{"compound": "Zr4IrCu", "space_group": "Cmmm", "method": "r²SCAN", "lowest zone-center optical phonon frequency (negative if imaginary) [cm-1]": 65.24}
{"compound": "Mg2PdY3", "space_group": "No. 123", "method": "PET-OMat-S (machine-learned potential)", "formation energy [eV/atom]": -0.36}
{"compound": "AlSc2N3", "space_group": "No. 47", "method": "DFT-LDA", "remark": "doubtful: the gap is so narrow that the bands may be inverted", "m_e* [m_e]": 0.17}
{"compound": "SnInSb", "space_group": "No. 216", "system": "keeping the InSnBi lattice", "method": "MS-B86bl", "density of electronic states g(E) within roughly 0.2 eV on either side of the Fermi level [states/eV per atom]": 0.419, "⟨v_F⟩ [10⁵ m/s]": 6.456}
{"compound": "ZrPdCu4", "space_group": "F-43m", "method": "GGA-PBEsol", "remark": "without LO-TO splitting", "highest-frequency Γ mode without LO–TO splitting [cm-1]": 352}
{"compound": "Ti2BN", "space_group": "No. 63", "method": "r2SCAN+D3(BJ)-ATM", "density of electronic states g(E) within roughly 0.2 eV on either side of the Fermi level [states/eV per atom]": 0.350}
{"compound": "NiCoLaAs2", "space_group": "No. 22", "method": "optB88-vdW", "theoretical bandgap energy [eV]": 0.00}
{"compound": "CaLaPd2As2", "space_group": "P-3m1", "system": "+3.6% uniaxial strain along [11-20]", "method": "HSE", "volume [Å3/atom]": 22.1}
{"compound": "SnIn2STe2", "space_group": "No. 156", "method": "HSE", "volume [Å3/atom]": 29.3}
{"compound": "ZnIrCa2C", "space_group": "No. 123", "method": "r²SCAN", "formation energy [eV/atom]": -0.35}
{"compound": "WMo8", "space_group": "I4/mmm", "system": "+3.6% biaxial strain in the (100) plane, other dimensions held", "method": "r2SCAN+SOC", "density of electronic states g(E) within roughly 0.2 eV on either side of the Fermi level [states/eV per atom]": 0.560}
{"compound": "GaCuIr2", "space_group": "No. 225", "system": "keeping the Ir2CuAl lattice", "method": "HSE", "density of electronic states g(E) within roughly 0.2 eV on either side of the Fermi level [states/eV per atom]": 0.479, "⟨v_F⟩ [10⁵ m/s]": 7.384}